Calculations on a Ga atom (with a share of the trapped electrons; neighbours O at 1.86, 1.87 and 1.94 Å; nearest metal Ga at 2.41 Å; 3.94 Å from the defect) at interstitial H (charge -1; as a hydroxyl; nearest metals Ga at 2.4 Å, Ga at 2.5 Å, Ga at 2.6 Å, Ga at 3.1 Å and Ga at 3.2 Å) in gallium zinc oxide (amorphous, 5 Ga per 1 Zn) with r2SCAN (remark: not checked against measurements; a learned potential made the glass; metals trap two of the electrons; includes a lasting rearrangement of the glass; without the cell's charged background, about 0.2 eV higher per unit of positive charge; with the core hole its sign may differ) yield an initial-state gallium 1s core-electron binding energy minus its mean value in the film without defects of -0.01 eV and a Ga 1s binding energy shift in the initial-state approximation, relative to the same atom without the defect of 0.16 eV.
Calculations on Hf on Si's site next to Hf on Si's site in β-Si3N4 (P63/m) (charge -1, spin 1/2, about C1 symmetry, nucleus: Si with 4 N at 1.64 to 1.74 Å, 3.1 Å from the atom with the most spin) with r2SCAN on HSE06 geometries (remark: the isotropic part lacks core polarization) yield a Fermi-contact hyperfine coupling a for silicon-29 of -63.9 MHz and an anisotropic HF interaction constant b for ²⁹Si (defined by A∥ = a + 2b) of -3.23 MHz.
Calculations on F on N's site next to Mn on Ga's site in wurtzite GaN (P63mc) (charge +2, Cs symmetry) with r2SCAN yield a ⟨d(F–Ga)⟩ over 3 Ga neighbors of the defect F of 2.163 Å and a total spin magnetic moment of 4 μB.
With PBEsol ΔSCF on HSE06 geometries, we obtain for a Hf atom (bonded to 5 O at 1.95 to 2.42 Å and 1 F at 2.17 Å; bonded to the added F; 0.7 Å into the amorphous HfO2 from the interface) at an O vacancy with added F (charge +1; 1.2 Å into the amorphous HfO2 from the interface) in a stack of a-HfO2 on a-SiO2 (remark: atoms' shifts narrowly missed their lab check; one small model of the interface; includes a wider rearrangement of the stack; the frozen core made Hf's shifts 21% too large in test molecules) a ΔE_B(Hf 4f) referenced to the average line position inside the a-HfO2 layer without the defect of 0.49 eV, a ΔE_init(Hf 4f) relative to the mean binding energy inside defect-free a-HfO2 of 0.21 eV and a final-state shift ΔE_FS(Hf 4f) vs. the mean line inside a-HfO2 without the defect of 0.28 eV.